Computed values

Crystal, System, Theory, Remark, log10(k_des/s⁻¹) at 200 °C, log10(k_des/s⁻¹) at 300 °C, log10(k_des/s⁻¹) at 400 °C
BH3 on the (211) surface of iridium, -, detailed balance with unit sticking on RPBE//rev-vdW-DF2, "the same calculation in rev-vdW-DF2 missed its lab check on binding energies; some starts fell apart, so it may be short-lived", -3.5, 0.0, 2.4
MoH2Cp2 adsorbed on Mo(321), -, detailed balance with unit sticking on RPBE//rev-vdW-DF2, the same calculation in rev-vdW-DF2 missed its lab check on binding energies, -7.2, -2.9, 0.0
adsorbed MoOBr2 on the Mo–Si-terminated t-MoSi2(110) surface (t = tetragonal), -, detailed balance with unit sticking on rev-vdW-DF2, this method missed its lab check on binding energies, -31.4, -22.5, -16.3
CHCNH2 adsorbed on Ni/Si-terminated NiSi(111), -, detailed balance with unit sticking on rev-vdW-DF2, this method missed its lab check on binding energies, -14.8, -9.0, -5.0
Ru(chd)(CO)3 adsorbed on Ru(10-15), "chd: 1,3-cyclohexadiene", detailed balance with unit sticking on optB88-vdW//rev-vdW-DF2, "the same calculation in rev-vdW-DF2 missed its lab check on binding energies; some starts fell apart, so it may be short-lived", -19.6, -12.5, -7.6
AlHCl2 adsorbed on Rh(111), -, detailed balance with unit sticking on RPBE//rev-vdW-DF2, the same calculation in rev-vdW-DF2 missed its lab check on binding energies, -3.4, 0.0, 2.4
AlH2(EtCp) adsorbed on Al/Co-terminated CoAl(110), -, detailed balance with unit sticking on r2SCAN+rVV10//rev-vdW-DF2, "the same calculation in rev-vdW-DF2 missed its lab check on binding energies; some starts fell apart, so it may be short-lived; the slab's lower magnetic state isn't used", -29.1, -20.5, -14.5
Al(CH3CH(CH3)O)I2 adsorbed on Al-terminated Al3Ti(110), -, detailed balance with unit sticking on RPBE//rev-vdW-DF2, the same calculation in rev-vdW-DF2 missed its lab check on binding energies, 3.1, 5.8, 7.6